Relaxed structures from a DFT study of the etch step (*Si)CH3 → *SiH + CH2(g) (CH2 leaving; once the site has reacted with 2 H2) on 4H-SiC(000-1), with one H on each top C atom

They can include metastable forms, forms that only their symmetry keeps from distorting, and reference structures, such as a clean host or a free molecule. Many lattices were held, and may come from another functional. Learned potentials proposed many of the starting structures, and made any amorphous part.

A slab (48 C, 28 H and 48 Si atoms), relaxed in r2SCAN+rVV10 with the first 36 atoms held:
124
Lattice="10.6518 0 0 -5.3259 9.2248 0 0 0 25" pbc="T T F"
H 0 0 6
H 5.326 0 6
H 2.663 1.537 6
H 7.989 1.537 6
H 0 3.075 6
H 5.326 3.075 6
H -2.663 4.612 6
H 2.663 4.612 6
H 0 6.15 6
H 5.326 6.15 6
H -2.663 7.687 6
H 2.663 7.687 6
Si 0 0 7.491
Si 5.326 0 7.491
Si 2.663 1.537 7.491
Si 7.989 1.537 7.491
Si 0 3.075 7.491
Si 5.326 3.075 7.491
Si -2.663 4.612 7.491
Si 2.663 4.612 7.491
Si 0 6.15 7.491
Si 5.326 6.15 7.491
Si -2.663 7.687 7.491
Si 2.663 7.687 7.491
C 3.551 0 8.114
C 8.877 0 8.114
C 0.888 1.537 8.114
C 6.214 1.537 8.114
C -1.775 3.075 8.114
C 3.551 3.075 8.114
C 0.888 4.612 8.114
C 6.213 4.612 8.114
C -1.775 6.15 8.114
C 3.551 6.15 8.114
C -4.438 7.687 8.114
C 0.888 7.687 8.114
Si 8.878 0 9.996
Si 0.886 1.537 9.997
Si 6.21 1.537 9.998
Si -1.778 3.081 10.008
Si 3.546 3.074 9.996
Si 0.889 4.615 10
Si 6.217 4.616 10.013
Si -1.779 6.149 10.013
Si 3.561 6.151 10.013
Si -4.436 7.684 10.014
Si 0.89 7.688 10
Si -1.78 9.216 10.011
C -0.002 0.002 10.63
C 2.659 1.536 10.628
C 7.989 1.535 10.622
C 0.002 3.076 10.629
C 5.317 3.074 10.623
C 2.664 4.614 10.633
C 0.002 6.153 10.633
C 2.665 7.69 10.632
C 0 9.223 10.632
C -2.664 4.616 10.668
C 5.339 6.149 10.669
C -2.668 7.676 10.666
Si 5.322 -0.001 12.511
Si 10.648 0.005 12.509
Si 2.654 1.532 12.504
Si 7.987 1.53 12.493
Si 0.008 3.075 12.504
Si 5.301 3.072 12.493
Si 2.666 4.617 12.512
Si 0.007 6.161 12.51
Si 2.669 7.693 12.51
Si -2.668 4.626 12.575
Si 5.356 6.147 12.577
Si -2.673 7.662 12.574
C 1.763 0.004 13.139
C 7.101 0.006 13.141
C -0.895 1.549 13.135
C 4.424 1.531 13.134
C 7.076 3.047 13.102
C 1.781 3.076 13.136
C -0.864 4.613 13.14
C 1.784 6.16 13.141
C -0.882 7.69 13.149
C 4.439 7.698 13.142
C 4.435 4.609 13.15
C -3.533 6.13 13.311
Si 6.923 2.999 14.941
Si 1.748 0.026 15.019
Si 7.089 0.044 15.028
Si 4.379 1.513 15.022
Si -0.893 1.578 15.023
Si 1.796 3.082 15.024
Si -0.705 4.641 15.004
Si 4.405 4.623 15.035
Si 1.806 6.202 15.029
Si -0.888 7.706 15.032
Si 4.413 7.728 15.022
H 7.149 4.43 15.229
Si 7.047 6.187 15.442
C 5.319 0.02 15.624
C 10.628 0.029 15.622
C 2.633 1.539 15.624
C 7.975 1.628 15.628
C 5.213 3.039 15.626
C 0.049 3.07 15.624
C 2.644 4.64 15.624
C 0.059 6.207 15.626
C 2.661 7.757 15.63
H -1.978 4.668 15.658
C 5.201 6.185 15.678
C -2.644 7.785 15.667
H 5.315 0.02 16.726
H 10.636 0.024 16.725
H 2.638 1.532 16.726
H 7.951 1.623 16.729
H 5.274 3.02 16.725
H 0.035 3.088 16.726
H 2.65 4.631 16.727
H 0.051 6.171 16.727
H 2.671 7.741 16.732
H 5.002 6.186 16.761
H -2.547 7.95 16.753
C -3.189 5.548 17.254
H 7.105 4.532 17.457
H -2.131 5.608 17.524
H 6.92 6.23 17.924

A slab (47 C, 26 H and 48 Si atoms), relaxed in r2SCAN+rVV10 with the first 36 atoms held:
121
Lattice="10.6518 0 0 -5.3259 9.2248 0 0 0 25" pbc="T T F"
H 0 0 6
H 5.326 0 6
H 2.663 1.537 6
H 7.989 1.537 6
H 0 3.075 6
H 5.326 3.075 6
H -2.663 4.612 6
H 2.663 4.612 6
H 0 6.15 6
H 5.326 6.15 6
H -2.663 7.687 6
H 2.663 7.687 6
Si 0 0 7.491
Si 5.326 0 7.491
Si 2.663 1.537 7.491
Si 7.989 1.537 7.491
Si 0 3.075 7.491
Si 5.326 3.075 7.491
Si -2.663 4.612 7.491
Si 2.663 4.612 7.491
Si 0 6.15 7.491
Si 5.326 6.15 7.491
Si -2.663 7.687 7.491
Si 2.663 7.687 7.491
C 3.551 0 8.114
C 8.877 0 8.114
C 0.888 1.537 8.114
C 6.214 1.537 8.114
C -1.775 3.075 8.114
C 3.551 3.075 8.114
C 0.888 4.612 8.114
C 6.213 4.612 8.114
C -1.775 6.15 8.114
C 3.551 6.15 8.114
C -4.438 7.687 8.114
C 0.888 7.687 8.114
Si 0.884 1.543 10.006
Si 6.212 1.535 9.995
Si -1.776 3.08 10.011
Si 3.546 3.076 9.992
Si 0.887 4.616 10.007
Si 6.219 4.614 10.011
Si -1.777 6.147 10.015
Si 3.558 6.15 10.006
Si -4.435 7.688 10.008
Si 0.886 7.682 10.008
Si -1.778 9.22 10.008
Si 3.554 9.221 9.992
C 0 0.002 10.63
C 2.662 1.539 10.629
C 7.994 1.528 10.612
C 5.315 3.074 10.612
C 2.665 4.614 10.63
C 2.665 7.687 10.629
C 0 9.224 10.633
C -0.003 3.085 10.652
C -2.66 4.617 10.671
C -0.004 6.144 10.657
C 5.337 6.152 10.654
C -2.666 7.68 10.658
Si 0.001 0.007 12.507
Si 5.327 0.002 12.512
Si 2.662 1.54 12.506
Si 7.991 1.517 12.478
Si -0.002 3.085 12.543
Si 5.305 3.066 12.478
Si 2.669 4.618 12.508
Si 5.338 6.152 12.546
Si 2.666 7.687 12.506
Si 7.983 4.603 12.577
Si -0.007 6.146 12.551
Si -2.663 7.679 12.553
C 1.772 0.01 13.14
C -0.891 1.542 13.135
C 4.433 1.538 13.136
C 7.07 3.023 13.055
C 1.788 3.082 13.136
C 4.444 4.611 13.136
C 1.784 6.153 13.141
C 4.438 7.701 13.137
C 1.779 9.222 13.135
C -0.882 7.696 13.153
C -0.902 4.609 13.252
C -3.543 6.137 13.259
Si 7.035 2.982 14.901
Si 7.111 0.023 15.025
Si 1.786 0.066 15.024
Si -0.866 1.563 15.02
Si 4.447 1.552 15.026
Si 1.836 3.088 15.019
Si 4.446 4.641 15.022
Si 1.825 6.196 15.027
Si -0.87 7.719 15.036
Si 4.421 7.745 15.019
H 7.699 4.243 15.14
Si -0.719 4.616 15.186
Si -3.626 6.292 15.204
C 0.013 0.033 15.62
C 5.346 0.032 15.623
C 2.702 1.574 15.628
C 8.008 1.569 15.608
C 0.108 3.028 15.634
C 5.327 3.098 15.61
C 2.683 4.643 15.62
C 0.085 6.229 15.642
C 5.232 6.215 15.637
C 2.675 7.745 15.628
C -2.637 7.806 15.64
H -1.714 4.616 16.266
H -3.128 5.477 16.328
H 0.007 0.032 16.723
H 5.345 0.031 16.726
H 2.688 1.569 16.729
H 7.966 1.61 16.707
H 0.117 2.975 16.735
H 5.388 3.085 16.709
H 2.686 4.633 16.723
H 5.173 6.199 16.736
H 0.094 6.262 16.743
H 2.679 7.73 16.73
H -2.61 7.837 16.741

A slab (47 C, 26 H and 48 Si atoms), relaxed in r2SCAN+rVV10 with the first 36 atoms held:
121
Lattice="10.6518 0 0 -5.3259 9.2248 0 0 0 25" pbc="T T F"
H 0 0 6
H 5.326 0 6
H 2.663 1.537 6
H 7.989 1.537 6
H 0 3.075 6
H 5.326 3.075 6
H -2.663 4.612 6
H 2.663 4.612 6
H 0 6.15 6
H 5.326 6.15 6
H -2.663 7.687 6
H 2.663 7.687 6
Si 0 0 7.491
Si 5.326 0 7.491
Si 2.663 1.537 7.491
Si 7.989 1.537 7.491
Si 0 3.075 7.491
Si 5.326 3.075 7.491
Si -2.663 4.612 7.491
Si 2.663 4.612 7.491
Si 0 6.15 7.491
Si 5.326 6.15 7.491
Si -2.663 7.687 7.491
Si 2.663 7.687 7.491
C 3.551 0 8.114
C 8.876 0 8.114
C 0.888 1.537 8.114
C 6.214 1.537 8.114
C -1.775 3.075 8.114
C 3.551 3.075 8.114
C 0.888 4.612 8.114
C 6.214 4.612 8.114
C -1.775 6.15 8.114
C 3.551 6.15 8.114
C -4.438 7.687 8.114
C 0.888 7.687 8.114
Si 0.885 1.543 10.006
Si 6.213 1.535 9.995
Si -1.775 3.08 10.011
Si 3.546 3.076 9.992
Si 0.887 4.616 10.008
Si 6.219 4.614 10.011
Si -1.777 6.147 10.015
Si 3.558 6.15 10.006
Si -4.434 7.688 10.008
Si 0.886 7.682 10.008
Si -1.778 9.22 10.008
Si 3.554 9.221 9.992
C 0.001 0.002 10.63
C 2.662 1.539 10.629
C 7.994 1.528 10.612
C 5.316 3.074 10.612
C 2.665 4.614 10.63
C 2.665 7.686 10.629
C 0 9.224 10.633
C -0.003 3.086 10.653
C -2.66 4.617 10.671
C -0.004 6.143 10.658
C 5.337 6.152 10.653
C -2.666 7.68 10.658
Si 0.001 0.007 12.508
Si 5.327 0.002 12.512
Si 2.662 1.54 12.506
Si 7.992 1.516 12.478
Si -0.002 3.086 12.545
Si 5.306 3.066 12.478
Si 2.669 4.617 12.508
Si 5.338 6.152 12.545
Si 2.666 7.687 12.506
Si 7.984 4.603 12.577
Si -0.007 6.146 12.552
Si -2.662 7.679 12.552
C 1.773 0.01 13.14
C -0.891 1.542 13.135
C 4.434 1.538 13.136
C 7.071 3.022 13.055
C 1.788 3.082 13.137
C 4.444 4.611 13.135
C 1.785 6.152 13.141
C 4.439 7.701 13.136
C 1.779 9.221 13.135
C -0.882 7.696 13.153
C -0.902 4.61 13.256
C 7.108 6.136 13.255
Si 7.044 2.977 14.901
Si 7.111 0.019 15.025
Si 1.789 0.066 15.025
Si -0.866 1.561 15.021
Si 4.45 1.554 15.026
Si 1.835 3.088 15.02
Si 4.448 4.642 15.021
Si 1.826 6.194 15.026
Si -0.869 7.719 15.036
Si 4.42 7.746 15.019
H 7.754 4.213 15.14
Si -0.723 4.618 15.196
Si -3.628 6.295 15.196
C 0.015 0.033 15.621
C 5.346 0.033 15.623
C 2.705 1.575 15.628
C 8.009 1.56 15.608
C 0.105 3.027 15.636
C 5.335 3.102 15.609
C 2.684 4.641 15.621
C 0.088 6.231 15.642
C 5.232 6.217 15.635
C 2.676 7.742 15.628
C -2.636 7.804 15.641
H -1.699 4.629 16.296
H -3.131 5.459 16.301
H 0.007 0.032 16.723
H 5.346 0.031 16.726
H 2.691 1.571 16.73
H 7.967 1.603 16.707
H 0.118 2.97 16.736
H 5.395 3.088 16.709
H 2.687 4.632 16.724
H 5.176 6.2 16.735
H 0.099 6.268 16.743
H 2.68 7.727 16.73
H -2.611 7.832 16.742

A slab (47 C, 26 H and 48 Si atoms), relaxed in r2SCAN+rVV10 with the first 36 atoms held:
121
Lattice="10.6518 0 0 -5.3259 9.2248 0 0 0 25" pbc="T T F"
H 0 0 6
H 5.326 0 6
H 2.663 1.537 6
H 7.989 1.537 6
H 0 3.075 6
H 5.326 3.075 6
H -2.663 4.612 6
H 2.663 4.612 6
H 0 6.15 6
H 5.326 6.15 6
H -2.663 7.687 6
H 2.663 7.687 6
Si 0 0 7.491
Si 5.326 0 7.491
Si 2.663 1.537 7.491
Si 7.989 1.537 7.491
Si 0 3.075 7.491
Si 5.326 3.075 7.491
Si -2.663 4.612 7.491
Si 2.663 4.612 7.491
Si 0 6.15 7.491
Si 5.326 6.15 7.491
Si -2.663 7.687 7.491
Si 2.663 7.687 7.491
C 3.551 0 8.114
C 8.876 0 8.114
C 0.888 1.537 8.114
C 6.214 1.537 8.114
C -1.775 3.075 8.114
C 3.551 3.075 8.114
C 0.888 4.612 8.114
C 6.214 4.612 8.114
C -1.775 6.15 8.114
C 3.551 6.15 8.114
C -4.438 7.687 8.114
C 0.888 7.687 8.114
Si 0.885 1.54 10.003
Si 6.212 1.536 9.996
Si -1.776 3.08 10.009
Si 3.546 3.076 9.994
Si 0.888 4.615 10.005
Si 6.218 4.615 10.011
Si -1.777 6.148 10.014
Si 3.559 6.15 10.009
Si -4.435 7.686 10.009
Si 0.887 7.684 10.005
Si -1.778 9.219 10.008
Si 3.553 9.222 9.994
C 0 0.002 10.629
C 2.661 1.538 10.627
C 7.993 1.531 10.614
C 0 3.082 10.644
C 5.316 3.074 10.616
C 2.665 4.615 10.632
C 2.665 7.688 10.631
C 0 9.223 10.633
C -2.661 4.617 10.668
C -0.002 6.146 10.65
C 5.338 6.151 10.658
C -2.666 7.68 10.659
Si -0.001 0.006 12.507
Si 5.326 0.001 12.512
Si 2.66 1.538 12.504
Si 7.991 1.522 12.482
Si 0.002 3.081 12.529
Si 5.304 3.068 12.483
Si 2.668 4.619 12.511
Si -0.003 6.151 12.539
Si 2.667 7.69 12.51
Si 7.982 4.611 12.572
Si 5.343 6.151 12.556
Si -2.665 7.676 12.558
C 1.769 0.009 13.137
C 7.105 0.002 13.137
C -0.891 1.544 13.134
C 4.431 1.535 13.135
C 7.073 3.031 13.069
C 1.787 3.081 13.135
C 4.441 4.611 13.143
C 1.783 6.156 13.144
C 4.439 7.699 13.139
C -0.892 4.608 13.215
C -0.881 7.694 13.152
C -3.539 6.138 13.272
Si 6.986 3.006 14.912
Si 7.107 0.041 15.026
Si 1.772 0.052 15.02
Si 4.422 1.534 15.025
Si -0.871 1.571 15.021
Si 1.832 3.085 15.02
Si 4.432 4.634 15.03
Si 1.815 6.2 15.033
Si -0.875 7.714 15.036
Si 4.419 7.737 15.022
Si -0.709 4.614 15.118
H 7.404 4.385 15.151
Si 7.035 6.253 15.259
C -0.001 0.031 15.62
C 5.341 0.027 15.623
C 2.68 1.558 15.625
C 7.999 1.613 15.613
C 0.104 3.037 15.629
C 5.278 3.071 15.616
C 2.671 4.646 15.623
C 0.071 6.216 15.641
C -2.64 7.798 15.642
C 2.67 7.756 15.63
C 5.229 6.202 15.65
H -1.826 4.573 16.045
H -3.139 5.546 16.492
H 0.001 0.029 16.723
H 5.339 0.029 16.726
H 2.672 1.553 16.726
H 7.964 1.632 16.713
H 0.099 3.013 16.73
H 5.345 3.057 16.715
H 2.676 4.632 16.726
H 0.065 6.22 16.743
H 5.144 6.192 16.749
H 2.677 7.743 16.731
H -2.598 7.855 16.742

A slab (47 C, 26 H and 48 Si atoms), relaxed in r2SCAN+rVV10 with the first 36 atoms held:
121
Lattice="10.6518 0 0 -5.3259 9.2248 0 0 0 25" pbc="T T F"
H 0 0 6
H 5.326 0 6
H 2.663 1.537 6
H 7.989 1.537 6
H 0 3.075 6
H 5.326 3.075 6
H -2.663 4.612 6
H 2.663 4.612 6
H 0 6.15 6
H 5.326 6.15 6
H -2.663 7.687 6
H 2.663 7.687 6
Si 0 0 7.491
Si 5.326 0 7.491
Si 2.663 1.537 7.491
Si 7.989 1.537 7.491
Si 0 3.075 7.491
Si 5.326 3.075 7.491
Si -2.663 4.612 7.491
Si 2.663 4.612 7.491
Si 0 6.15 7.491
Si 5.326 6.15 7.491
Si -2.663 7.687 7.491
Si 2.663 7.687 7.491
C 3.551 0 8.114
C 8.877 0 8.114
C 0.888 1.537 8.114
C 6.214 1.537 8.114
C -1.775 3.075 8.114
C 3.551 3.075 8.114
C 0.888 4.612 8.114
C 6.213 4.612 8.114
C -1.775 6.15 8.114
C 3.551 6.15 8.114
C -4.438 7.687 8.114
C 0.888 7.687 8.114
Si 0.885 1.541 10.003
Si 6.212 1.536 9.996
Si -1.776 3.08 10.009
Si 3.546 3.076 9.994
Si 0.888 4.616 10.006
Si 6.218 4.615 10.011
Si -1.777 6.148 10.014
Si 3.558 6.15 10.008
Si -4.435 7.687 10.009
Si 0.887 7.684 10.006
Si -1.778 9.219 10.008
Si 3.553 9.222 9.994
C 0 0.002 10.63
C 2.661 1.538 10.628
C 7.993 1.531 10.614
C -0.001 3.082 10.644
C 5.316 3.074 10.615
C 2.665 4.615 10.631
C 2.665 7.688 10.631
C 0 9.223 10.633
C -2.661 4.617 10.668
C -0.003 6.146 10.651
C 5.338 6.151 10.658
C -2.666 7.68 10.66
Si -0.001 0.007 12.508
Si 5.326 0.001 12.512
Si 2.66 1.538 12.504
Si 7.991 1.522 12.482
Si 0.002 3.081 12.53
Si 5.304 3.068 12.483
Si 2.668 4.619 12.51
Si -0.004 6.151 12.54
Si 2.666 7.69 12.509
Si 7.982 4.611 12.573
Si 5.342 6.151 12.555
Si -2.665 7.676 12.558
C 1.769 0.009 13.138
C 7.105 0.002 13.137
C -0.891 1.545 13.134
C 4.431 1.535 13.135
C 7.073 3.031 13.068
C 1.787 3.081 13.135
C 4.442 4.611 13.142
C 1.783 6.156 13.144
C 4.438 7.7 13.139
C -0.893 4.608 13.216
C -0.881 7.694 13.153
C -3.54 6.138 13.271
Si 6.989 3.005 14.912
Si 7.107 0.04 15.026
Si 1.773 0.053 15.021
Si 4.424 1.535 15.025
Si -0.871 1.571 15.021
Si 1.831 3.085 15.02
Si 4.433 4.635 15.029
Si 1.816 6.2 15.032
Si -0.875 7.714 15.036
Si 4.419 7.739 15.022
Si -0.709 4.615 15.121
H 7.422 4.377 15.151
Si 7.033 6.255 15.256
C 0 0.032 15.621
C 5.341 0.028 15.623
C 2.681 1.559 15.626
C 8 1.61 15.613
C 0.104 3.038 15.63
C 5.281 3.073 15.615
C 2.671 4.646 15.622
C 0.072 6.217 15.64
C 5.227 6.203 15.649
C -2.64 7.798 15.643
C 2.67 7.756 15.63
H -1.821 4.58 16.056
H -3.142 5.541 16.484
H 0.001 0.031 16.724
H 5.339 0.028 16.726
H 2.674 1.555 16.727
H 7.964 1.631 16.713
H 0.099 3.012 16.731
H 5.347 3.06 16.714
H 2.676 4.632 16.725
H 0.068 6.224 16.742
H 5.145 6.192 16.748
H 2.676 7.742 16.731
H -2.599 7.853 16.743
